Simulation summary

r2SCAN+rVV10 predicts that Pbcn-Hf0.5Zr0.5O2 containing 6.25 at.% Al (cation basis) and 3.12 at.% H (anion basis) (stress-free, Hf15Zr15Al2O62H2 SQS supercell, one configuration) has a volume per cation site of 35.90 Å³.

r2SCAN ΔSCF on r2SCAN+rVV10 geometries predicts that a C atom (bonded to H and 2 O) of intact adsorbed HCOOH on fluorinated monoclinic HfO2(001), with 7.6 bridging F per nm² (coverage 0.95 per nm²) (remark: not checked against measurements; one of several forms of this termination; the surface is metastable, as it has a lower form) has an initial-state part of the C 1s shift (relative to C bonded to H and 2 O in gaseous HCOOH) of 1.29 eV.

r2SCAN+rVV10//rev-vdW-DF2 predicts that the reaction Ni(CH2CHCH2)(Cp)* → Ni(Cp)* + CH2CHCH2* on Ni/Si-terminated NiSi(111) precovered with 4.3 I per nm² (slab area 1.16 × 10⁻¹⁴ cm² per cell) (remark: the same calculation in rev-vdW-DF2 missed its lab check on clean surfaces' barriers; the layer rearranges into a higher form than its reference, and a lower one may exist) has an activation barrier from the adsorbed reactant of 1.04 eV.

DD-PBE0 on HSE06 geometries predicts that a vanadium-on-Si substitution neighboring a native C interstitial in 4H-SiC (4H polytype, charge +1, spin 1, on the quasi-cubic site of Si, about C3v symmetry, nucleus: V with 5 C at 1.75 to 2.24 Å and 3 Si at 2.58 Å, part of the defect and with the most spin) (remark: not checked against measurements; the ground state is unsure) has a quadrupole coupling eQVzz/h of ⁵¹V of 7.92 MHz.

optB88-vdW//rev-vdW-DF2 predicts that the reaction Hf(MeCp)* → Hf(cyclo[C(CH2)CHCHCHCH])* + H* on Hf/N-terminated HfN(100) (remark: this method puts whole depositions too far uphill) has a reaction energy (each species adsorbed separately) of -0.42 eV.

RPBE//rev-vdW-DF2 gives the dissociation of adsorbed SiH3CH3 to adsorbed CH3 and SiH3 on Si-terminated HfSi(210) (lattice constants b < c < a) an activation barrier from the adsorbed reactant of 1.29 eV and an energy of the transition state relative to the gas-phase reactant of 0.80 eV.

rev-vdW-DF2 predicts that the forward step Ta(N(CH3)2)5(NH3)* → Ta(N(CH3)2)5(NH2)* + H* over ε-phase TaN(10-11), N-terminated (remark: further bonds break past the saddle) has a N-H distance in the transition state (breaking bond) of 1.30 Å, a magnitude of the transition state's imaginary frequency (rigid slab) of 1228 cm-1, a net Bader charge on the adsorbate in the transition state of -0.36 e and a zero-point correction to the forward barrier of -0.15 eV.

r2SCAN-D4//ωB97X-D3(BJ) gives gaseous Co(NH2)2Cl2 (remark: a ground state's spin is unsure) an energy of the quartet relative to the sextet of -3.7 kJ/mol and an energy of the doublet relative to the sextet of -13.7 kJ/mol.